Nb3Ga (P4/mmm, tetragonal), (310) face; r2SCAN meta-GGA; surface energy 2.3 J/m2